Calculated properties

DFT (r2SCAN) run on interstitial Cu near the interface of amorphous Al2O3 on amorphous InGaZn4O7, 1.8 Å into the amorphous Al2O3 from interface 1, bonded to 4 O at charge +3, bonded to 4 O at charge +1 (remark: one site in one model; one charge is only metastable; not converged with the cell's size; the same calculation in HSE06 missed its lab check) finished: transition level above valence band of amorphous InGaZn4O7 (+2/+1) = 1.43 eV
hybrid DFT (HSE06) run on Zn replacing Hf near the interface of an amorphous HfO2 layer on amorphous InGaZn4O7, 2.5 Å from interface 1 in a-HfO2, coordinated by 7 O (remark: one site in one model; a metastable level; this method missed its lab check) finished: transition level above valence band of amorphous InGaZn4O7 (+1/0) = 1.24 eV, transition level below conduction band of amorphous InGaZn4O7 (+1/0) = 1.23 eV, transition level above valence band of amorphous HfO2 (+1/0) = 1.02 eV, transition level below conduction band of amorphous HfO2 (+1/0) = 4.53 eV, transition level above valence band of amorphous InGaZn4O7 (0/-1) = 1.92 eV, transition level below conduction band of amorphous InGaZn4O7 (0/-1) = 0.55 eV